Calculated properties

At the SevenNet-0 (machine-learned potential) level, SnPb4S2Te3 in Cm (remark: without LO-TO splitting) shows a maximum zone-center phonon frequency (no LO-TO splitting) of 207 1/cm.
At the MACE-MPA-0 (machine-learned potential) level, cubic Hf3MgC4 in Pm-3m, no. 221 (remark: without LO-TO splitting) shows a maximum zone-center phonon frequency (no LO-TO splitting) of 541 1/cm.
At the GAM level, tetragonal ZnMgLi2As2 in P-4m2, no. 115 (remark: without LO-TO splitting) shows a maximum zone-center phonon frequency (no LO-TO splitting) of 357 1/cm.
At the HSE06 level, trigonal Au2LaSrP2 in P-3m1, no. 164 (remark: without LO-TO splitting) shows a maximum zone-center phonon frequency (no LO-TO splitting) of 255 1/cm.
At the r²SCAN level, Ca3Cd2As4 in C2/m (on the lattice of Ca3Cd2P4) (remark: without LO-TO splitting) shows a maximum zone-center phonon frequency (no LO-TO splitting) of 242 1/cm.
According to r²SCAN, tetragonal AlHf5N4 in I4/m, no. 87 (at 6 GPa) (remark: without LO-TO splitting) has a maximum zone-center phonon frequency (no LO-TO splitting) of 576 1/cm.
At the r²SCAN level, rhombohedral zirconium(IV) nitride in R-3m, no. 166 (remark: without LO-TO splitting) shows a maximum zone-center phonon frequency (no LO-TO splitting) of 687 1/cm.
At the SevenNet-l3i5 (machine-learned potential) level, La2Fe2Al2C in C2/m (+1.6% biaxial strain in the (001) plane, other dimensions held) (remark: without LO-TO splitting) shows a maximum zone-center phonon frequency (no LO-TO splitting) of 816 1/cm.
According to PET-OMAD-S (machine-learned potential), trigonal BaCsSbBr6 in P312, no. 149 (remark: without LO-TO splitting) has a maximum zone-center phonon frequency (no LO-TO splitting) of 158 1/cm.
According to r²SCAN, monoclinic CaSrBaB2O6 in Cm, no. 8 (remark: without LO-TO splitting) has a maximum zone-center phonon frequency (no LO-TO splitting) of 1252 1/cm.
At the PBEsol level, trigonal HfWNbC3 in P3m1, no. 156 (remark: without LO-TO splitting) shows a maximum zone-center phonon frequency (no LO-TO splitting) of 749 1/cm.
At the PBEsol level, tetragonal LuYPAsO8 in I-4m2, no. 119 (remark: without LO-TO splitting) shows a maximum zone-center phonon frequency (no LO-TO splitting) of 1028 1/cm.
According to EAM (force field), WAg2 in Immm (remark: without LO-TO splitting) has a maximum zone-center phonon frequency (no LO-TO splitting) of 156 1/cm.
At the SevenNet-0 (machine-learned potential) level, trigonal Co2Si2Ge in P-3m1, no. 164 (remark: without LO-TO splitting) shows a maximum zone-center phonon frequency (no LO-TO splitting) of 372 1/cm.
At the PET-OMAD-S (machine-learned potential) level, cubic InCoFeTi in F-43m, no. 216 (remark: without LO-TO splitting) shows a maximum zone-center phonon frequency (no LO-TO splitting) of 246 1/cm.
According to rVV10, trigonal PtSn2S6 in P-3m1, no. 164 (on the lattice of Sn2PtSe6) (remark: without LO-TO splitting) has a maximum zone-center phonon frequency (no LO-TO splitting) of 297 1/cm.